| crystal | space group | theory | bulk modulus [GPa] |
|---|---|---|---|
| Ge2Nb3TaTe8 | #1 | r2SCAN+rVV10 | 39 |